Calculated properties

[PBEsol] AlGe₄La₂Zn₃ (space group #115), Cd_Zn (5-fold site), 8.33% Cd: density of states N(E) averaged over approximately E_F ± 0.4 eV = 0.392 states/eV per atom
[MVS] hexagonal Cr₂N: density of states N(E) averaged over approximately E_F ± 0.4 eV = 1.037 states/eV per atom
[LDA] Bi₂Cu₂LaO₄S₂ (space group #12): density of states N(E) averaged over approximately E_F ± 0.4 eV = 0.366 states/eV per atom
[r2SCAN+SOC] S₄V₅ (space group #87), Na_V (7-fold site), 1 in 15 (remark: doubtful: the average over energy may be far from the value at the Fermi level itself, and can even change the other way): density of states N(E) averaged over approximately E_F ± 0.4 eV = 0.577 states/eV per atom
[HSE06] GaMgPd₂ (space group #123), Zn_Ga, 1 in 8: density of states N(E) averaged over approximately E_F ± 0.4 eV = 0.311 states/eV per atom
[r2SCAN] Ga₁₂PtY₄ (space group #229), Si_Ga (12-fold site), 1 in 24: density of states N(E) averaged over approximately E_F ± 0.4 eV = 0.264 states/eV per atom
[PBEsol] CuPd₁₂PtTa₂ (space group #139): density of states N(E) averaged over approximately E_F ± 0.4 eV = 0.728 states/eV per atom, VRH shear modulus G = 81.19 GPa, Young's modulus (Voigt–Reuss–Hill average) = 216.8 GPa, second-order elastic constant C11 = 278.1 GPa, second-order elastic constant C12 = 183.1 GPa, second-order elastic constant C13 = 191.6 GPa
[HSEsol] CoMoRu₅W (space group #38), neutral V_Ru (site 1 of 3), 32-atom cell: density of states N(E) averaged over approximately E_F ± 0.4 eV = 0.629 states/eV per atom